At the r2SCAN+rVV10 level, Fm3̄m Pt(100) on Pc Ag₂ZnSiO₄(010) (remark: this method failed a lab check: work of separation) shows a W_sep of 1.86 J/m2.
At the r2SCAN+rVV10 level, Fm3̄m CdF₂(111) on P3̄m1 TiS₂(0001), coincidence cell 2 shows a W_sep of 0.322 J/m2, a closest atomic contact across the interface of 2.77 Å and an interfacial dipole of 0.182 eV.
At the r2SCAN+rVV10 level, Pm3̄m AuZn(100) on Fm3̄m CaO(100), coincidence cell 2 (remark: this method failed a lab check: work of separation) shows a W_sep of 1.14 J/m2.
At the r2SCAN+rVV10 level, Cc Ga₂Se₃(010) on Fd3̄m Si(110), coincidence cell 2 shows a W_sep of 1.24 J/m2, a closest atomic contact across the interface of 2.34 Å and an interfacial dipole of -0.779 eV.
At the r2SCAN+rVV10 level, Fm-3m Cs2PtCl6(111) on R-3m BaNiF6(11-20) shows a W_sep of 0.304 J/m2, a closest atomic contact across the interface of 2.75 Å and an interfacial dipole of -0.707 eV.
At the r2SCAN+rVV10 level, P63/mmc Zn(0001) on P31c Si3N4(10-10) (remark: this method failed a lab check: work of separation) shows a W_sep of 1.43 J/m2.
At the r2SCAN+rVV10 level, P6₃/mmc Hf(0001) on Fm3̄m CaS(100) (remark: this method failed a lab check: work of separation) shows a W_sep of 1.11 J/m2.
According to r2SCAN+rVV10, Cm InGa₃N₄(010) [wurtzite (11-20)] on P4/nmm BiOBr(001) has a W_sep of 0.527 J/m2, a closest atomic contact across the interface of 2.73 Å and an interfacial dipole of 0.593 eV.